1. Be4La2YScO10 [P1]: SevenNet-l3i5 (machine-learned potential) S-wave velocity of the polycrystalline material 3.515 km/s, Debye temperature ΘD from the average sound velocity 518.7 K
2. Sc6YGaN8 [P-1]: SevenNet-0 (machine-learned potential) S-wave velocity of the polycrystalline material 4.501 km/s, Debye temperature ΘD from the average sound velocity 657.0 K
3. ordered CrTa0.5Nb0.5O4 [Imm2]: MACE-MPA-0 (machine-learned potential) S-wave velocity of the polycrystalline material 3.728 km/s, Debye temperature ΘD from the average sound velocity 553.5 K
4. ordered Al0.5Ga0.5H3 [Imma]: PET-OMAD-S (machine-learned potential) S-wave velocity of the polycrystalline material 4.010 km/s, Debye temperature ΘD from the average sound velocity 570.6 K
5. ordered Sc0.6In0.2Al0.2N [Cm]: DFT-PBEsol S-wave velocity of the polycrystalline material 5.171 km/s, Debye temperature ΘD from the average sound velocity 768.6 K
6. ordered Si0.75Ge0.25C [P-43m]: CHGNet 0.3.0 (machine-learned potential) S-wave velocity of the polycrystalline material 3.548 km/s, Debye temperature ΘD from the average sound velocity 537.9 K
7. Cs2Pd2PtSe4 [Fmmm]: MACE-MPA-0 (machine-learned potential) S-wave velocity of the polycrystalline material 1.098 km/s, Debye temperature ΘD from the average sound velocity 117.3 K
8. Sc2GaIn3N6 [C2/m]: PET-OMAD-S+D3(BJ) (machine-learned potential) S-wave velocity of the polycrystalline material 3.849 km/s, Debye temperature ΘD from the average sound velocity 568.3 K
9. Cu5Ag3 [I4/mmm]: DFT-PBEsol S-wave velocity of the polycrystalline material 2.184 km/s, Debye temperature ΘD from the average sound velocity 307.6 K
10. ordered InTe0.5Se0.5 [P4/mmm]: DFT-PBE S-wave velocity of the polycrystalline material 1.833 km/s, Debye temperature ΘD from the average sound velocity 199.1 K
11. Ta2CuAl [Pmmm]: DFT-PBE S-wave velocity of the polycrystalline material 2.407 km/s, Debye temperature ΘD from the average sound velocity 319.0 K
12. TaW3Mo2 [Amm2]: EAM (force field) S-wave velocity of the polycrystalline material 2.840 km/s, Debye temperature ΘD from the average sound velocity 373.9 K
13. Zn12SeSTe10 [P1]: Stillinger-Weber (force field) S-wave velocity of the polycrystalline material 2.106 km/s, Debye temperature ΘD from the average sound velocity 234.1 K
14. ordered Al0.25Ga0.75N [P-43m]: DFT-PBEsol S-wave velocity of the polycrystalline material 4.472 km/s, Debye temperature ΘD from the average sound velocity 662.7 K
15. YLuV2O8 [I-4]: PET-OMat-S (machine-learned potential) S-wave velocity of the polycrystalline material 3.144 km/s, Debye temperature ΘD from the average sound velocity 459.9 K
16. ordered CdSnAs1.5P0.5 [C2]: PET-OMAD-S (machine-learned potential) S-wave velocity of the polycrystalline material 2.157 km/s, Debye temperature ΘD from the average sound velocity 238.5 K